First-principles data

According to r2SCAN+U, CuMg(SeO4)2 (P21/c) has a mean Bader charge (Cu) of 1.34 e, a mean Bader charge (Mg) of 1.79 e, a mean Bader charge (Se) of 3.02 e and a mean Bader charge (O) of -1.15 e.

At the r2SCAN level, GaCuLaSrO5 (Cc, #9) shows a distance to the next valence band of its spin of 0.68 eV.